DFT results

Formula, Symmetry, System, Theory, Remark, Result
Zr2AuCu, No. 139, -, GGA-PBEsol, doubtful, ħω_p (directional average) 6.566 eV; in-plane Drude plasma frequency 6.889 eV
Ti2TaCu3, Pmmm, on the lattice of Ti2TaAl3, GGA-PBEsol, doubtful, ħω_p (directional average) 5.308 eV
Mg2PtCu, No. 123, -, r²SCAN, -, ħω_p (directional average) 7.103 eV; in-plane Drude plasma frequency 7.857 eV; c-axis Drude plasma frequency 5.279 eV; orientation-averaged ρλ product 10.12 10⁻¹⁶ Ω m²; in-plane ρλ product 8.560 10⁻¹⁶ Ω m²; ρλ product along [001] 15.91 10⁻¹⁶ Ω m²
HfNi2As2, P-3m1, -, GGA-PBEsol, -, ħω_p (directional average) 4.936 eV; in-plane Drude plasma frequency 4.896 eV; c-axis Drude plasma frequency 5.015 eV; orientation-averaged ρλ product 10.87 10⁻¹⁶ Ω m²; in-plane ρλ product 10.93 10⁻¹⁶ Ω m²; ρλ product along [001] 10.74 10⁻¹⁶ Ω m²